Computed values

Compound & Symmetry & Case & Functional & Remark & Result \\
\hline
Ta-W-Mn compound Ta4WMn & P4/mmm & (100)-oriented surface, top layer half a layer of Ta2Mn, then Ta2W & r2SCAN & - & mean in-plane tensile surface stress 2.3 N/m \\
Th2O(PO4)2 & Cmce & lanthanum replacing thorium & r2SCAN with HSE06 band edges & - & luminescence band width at 300 K for capture of an electron by the defect with charge 0 0.79 eV \\
Ta-Ru-Pt-Sn compound Ta2RuPtSn2 & I-42d & platinum vacancy, in the growth regime where the defect forms most readily & r2SCAN with HSE06 band edges & further charges may be stable & defect formation energy with EF halfway between the VBM and CBM 2.74 eV \\
YMgIn & P-62m & neutral In vacancy, site 1a at 0 0 0, In-rich & r2SCAN & - & ΔEf 2.40 eV \\
bismuth protactinium selenide (BiPaSe4) & P2/m & - & r2SCAN+rVV10 & - & exfoliation energy (E_exf) 15.7 meV Å⁻²; energy cost per atom of exfoliating a layer 78 meV per atom; ionisation energy of the monolayer 6.43 eV \\
Ca2Pt2Ag & Immm & (001) surface, ending in Ca over Pt2Ag & r2SCAN & - & specific surface energy 0.97 J m⁻² \\
Ti2InN MAX phase & - & (0001)-oriented surface, top layer half a layer of In, then Ti & r2SCAN & - & workfunction 4.46 eV \\
zirconium copper germanide (Zr3Cu4Ge2) & P-62m & neutral zirconium vacancy, under zirconium-rich conditions & r2SCAN & - & energy of formation with atoms fixed at their unrelaxed positions 3.39 eV; total magnetic moment change ΔM 0.0 μB \\
Zr0.625Hf0.375O2 & Pbca & randomly mixed alloy & HSE06 & - & bandgap calculated with spin–orbit coupling (SOC) 5.52 eV; calculated minimum direct energy gap 5.70 eV; calculated bowing constant of the band gap 0.33 eV \\
CuBSeS & Cc & hydrogen interstitial defect & r2SCAN with HSE06 band edges & - & E(+/−) - E_VBM 0.70 eV; E_CBM - E(+/−) 1.68 eV \\
silver bismuth chromium oxide (AgBiCr2O8) & I-4 & bismuth vacancy, assuming phase equilibrium with the bulk decomposition products & r2SCAN with HSE06 band edges & further charges may be stable; By its imaginary polar vibration the perfect crystal would distort at 0 K, and these numbers are for the undistorted form & formation energy at the VBM for charge state +1 3.58 eV; formation energy at the VBM for charge state -1 5.02 eV; formation energy at the VBM for charge state -3 6.17 eV \\
LiTlNd2Mo4O16 & C2/c & Zr on Nd's site & DD-RSH-CAM & further charges may be stable; 4f levels left out & E(+/0) - E_VBM 3.13 eV; E_CBM - E(+/0) 1.62 eV \\
SnP2N4 & Cmm2 & (010)-oriented surface, top layer half a layer of SnN2, then 2 P, from the bulk band edges & r2SCAN & - & ionization potential (IP) 5.98 eV \\
cobalt silicide (Co4Si) & I4/m & (101)-oriented surface, top layer half a layer of Si, then Co & r2SCAN & - & local magnetic moment of the topmost Co atoms 1.79 μB \\
zincblende GaP & F-43m & migration of the molybdenum interstitial, q = 0 & r2SCAN & If the spin changes on the way, to 4 unpaired electrons, the barrier in r2SCAN could be as low as 1.72 eV; If the spin changes on the way, to 4 unpaired electrons, the barrier in HSE06 could be as low as 1.74 eV; If the spin changes on the way, to 2 unpaired electrons, the barrier in r2SCAN in the smaller cell could be as low as 2.10 eV & E_mig for 3D diffusion 2.35 eV \\
P2Te2O9 & Cc & manganese replacing tellurium, 4a site at (0.03, 0.47, 0.06) & HSE06 & - & E(+/0) - E_VBM 0.57 eV; E_CBM - E(+/0) 4.50 eV; E(0/−) - E_VBM 1.18 eV; E_CBM - E(0/−) 3.89 eV; E(−/2−) - E_VBM 2.84 eV; E_CBM - E(−/2−) 2.23 eV \\